DFT results

MACE-MPA-0 (machine-learned potential) predicts that ordered Mg0.375Cd0.375Zn0.25O (space group No. 25) (under biaxial strain of -3% in the (001) plane) has an atomic volume of 11.0 Å3/atom.

DFT-PBEsol predicts that ScInGa2O6 (space group No. 146) ((0001) plane strained biaxially by +2.25%, remaining dimensions unchanged) has an avg. in-plane stress (+ = tension) of 9.895 GPa.